- wurtzite AlN [P63mc], Re on Al's site, charge -1, spin 5/2, about C3v symmetry, nucleus: Al with 4 N at 1.85 to 1.90 Å, 3.22 Å from the atom with the most spin, mean of 3 alike: HSE06 (remark: the isotropic part lacks core polarization) isotropic ²⁷Al HFCC 5.88 MHz, axial part b of the aluminum-27 hyperfine interaction (A∥ = A$_{iso}$ + 2b) 0.58 MHz
- alpha-Al$_{2}$O$_{3}$ [R$\bar{3}$c, No. 167], gallium replacing aluminum paired with a missing aluminum atom, charge -2, spin 1/2, about C1 symmetry, nucleus: Al with 6 O at 1.83 to 2.00 Å, 2.0 Å from the atom with the most spin: DD-PBE0 on HSE06 geometries (remark: the isotropic part lacks core polarization) isotropic ²⁷Al HFCC -11.6 MHz, axial part b of the aluminum-27 hyperfine interaction (A∥ = A$_{iso}$ + 2b) 1.04 MHz
- zircon-type HfSiO$_{4}$, aluminum replacing silicon paired with the hydrogen interstitial, charge -1, spin 1/2, about C1 symmetry, nucleus: Al with 4 O at 1.73 to 1.75 Å and 1 H at 1.93 Å, part of the defect, 1.93 Å from the atom with the most spin: PBEsol on HSE06 geometries (remark: this charge is never the stable one; the isotropic part lacks core polarization) isotropic ²⁷Al HFCC -15.5 MHz, axial part b of the aluminum-27 hyperfine interaction (A∥ = A$_{iso}$ + 2b) 2.62 MHz